1. UNiSi2 in Cmcm: r²SCAN volume per atom 16.4 A^3/atom